Crystal, Symmetry, Case, Method, Result
monoclinic Al(OH)2Br·2H2O(100) surface, C2/c, "outermost layer half a layer of H, subsurface half a layer of H and O", r2SCAN+rVV10, surface energy per unit area 0.30 J m⁻²
Cu3PSe3S, Cm, "Cr on Cu's site, site 4b at 0.02 0.26 0.53", r2SCAN with HSE06 band edges, no. of unpaired e⁻ (charge +1) 4; no. of unpaired e⁻ (charge 0) 5
orthorhombic BaSnS3, Pnma, "vacant tin site (Va_Sn), in the growth limit that most favours this defect", r2SCAN+rVV10 with HSE06 band edges, defect formation energy at mid-gap 1.59 eV
TaSeS, R3m, -, r2SCAN+rVV10, distance between the nearest tantalum and sulfur atoms 2.47 angstrom; distance between the nearest tantalum and selenium atoms 2.60 angstrom